First-principles data

At the rVV10 level, a neutral Si vacancy (V_Si) (site 2 of 5) in ordered Ge0.5Si2.5N4 [Pm] (28-atom cell, from the pure elements) (remark: doubtful: it includes the strain energy of another functional's geometry) shows a defect formation energy of 10.92 eV.

At the vdW-DF level, a neutral O vacancy (V_O) in MnO [R-3m] (28-atom cell, Mn-rich) (remark: doubtful: it includes the strain energy of another functional's geometry) shows a defect formation energy of 0.94 eV.

According to LDA, a neutral Si interstitial in CoNiSi4 [P4/mmm] (under -1% of biaxial strain in the (001) plane, 24-atom cell, from the pure elements) (remark: doubtful: it includes the strain energy of another functional's geometry) has a defect formation energy of 4.16 eV.

According to MS2, a neutral C-on-Si antisite in SnSi2C3 [Imm2] (30-atom cell, from the pure elements) (remark: doubtful: it includes the strain energy of another functional's geometry) has a defect formation energy of 4.32 eV.

At the PBE+D3(BJ) level, a neutral Te-on-Pt antisite in PtTe2 [P-3m1] (27-atom cell, Te-rich) (remark: doubtful: the cell, or its vacuum, may be too small for this result) shows a defect formation energy of 0.68 eV.

At the PBEsol level, a neutral S vacancy (V_S) (site 2 of 2) in KS [P-62m] (36-atom cell, S-rich) (remark: doubtful: it includes the strain energy of another functional's geometry) shows a defect formation energy of 1.12 eV.

At the PBE level, a neutral B self-interstitial (B_i) in Al5BN4P2 [P3m1] (36-atom cell, from the pure elements) (remark: doubtful: it includes the strain energy of another functional's geometry) shows a defect formation energy of 0.88 eV.

According to PBE, a neutral Si vacancy (V_Si) (site 1 of 5) in ordered Ge0.375Si0.625 [Cm] (32-atom cell, Si-rich) (remark: doubtful: it includes the strain energy of another functional's geometry) has a defect formation energy of 3.17 eV.